Calculated properties

## Cu10LaBa (No. 47)
r²SCAN results
mean interband ε″ (800–2500 nm): 43

## Ga4AuRh5 (No. 123)
r²SCAN results
mean interband ε″ (800–2500 nm): 29

## Pt2RhMo (No. 25)
r²SCAN results
mean interband ε″ (800–2500 nm): 59

## Sc3Cu2Al7 (R-3m)
r²SCAN results
mean interband ε″ (800–2500 nm): 30

## Zn5Au4Ir (No. 123)
r²SCAN results
mean interband ε″ (800–2500 nm): 41

## Ti3Rh5 (Pbam)
r²SCAN results
mean interband ε″ (800–2500 nm): 43

## ZrPd2Ge (No. 63)
r²SCAN results
mean interband ε″ (800–2500 nm): 24

## IrHf2Si2 (No. 71)
r²SCAN results
mean interband ε″ (800–2500 nm): 33

## Zr5S2 (No. 15)
r²SCAN results
mean interband ε″ (800–2500 nm): 42

## Al8Rh2Mo (No. 71)
r²SCAN results
mean interband ε″ (800–2500 nm): 19

## Au2Cu8Ge (No. 12)
r²SCAN results
mean interband ε″ (800–2500 nm): 44

## ordered La3PtSe1.5S0.5 (No. 12)
r2SCAN+rVV10 results
mean interband ε″ (800–2500 nm): 22

## ScCuSi2 (Cmcm)
r²SCAN results
mean interband ε″ (800–2500 nm): 45

## RhYSb (No. 189)
r²SCAN results
mean interband ε″ (800–2500 nm): 20

## InRuY2C (No. 123)
r²SCAN results
mean interband ε″ (800–2500 nm): 21

## AlZnAuNb (No. 47)
r²SCAN results
mean interband ε″ (800–2500 nm): 20

## WTa2Ge6 (No. 21)
r²SCAN results
mean interband ε″ (800–2500 nm): 33

## Sn4Zn4Sr3 (No. 71)
r²SCAN results
mean interband ε″ (800–2500 nm): 13

## SrAu2Ge2 (I4/mmm)
r²SCAN results
mean interband ε″ (800–2500 nm): 12

## Sn2CuCa (No. 11)
r²SCAN results
mean interband ε″ (800–2500 nm): 18

## AuPd3Sr2Si4 (No. 115)
r²SCAN results
mean interband ε″ (800–2500 nm): 24

## Pd9Ga2Sb (P4/mmm)
r²SCAN results
mean interband ε″ (800–2500 nm): 42

## Ga2ZnFeBa (No. 123)
r²SCAN results
mean interband ε″ (800–2500 nm): 19

## ordered Ba0.5Ca0.5Ga (No. 62)
r²SCAN results
mean interband ε″ (800–2500 nm): 20